formula	space group	system	theory	minimum direct G0W0 band gap (r2SCAN starting point) [eV]	lowest direct bandgap relative to the fundamental bandgap (one-shot GW from r2SCAN) [eV]
BSeF	Amm2	start: r²SCAN	G0W0@r2SCAN	4.61	0.47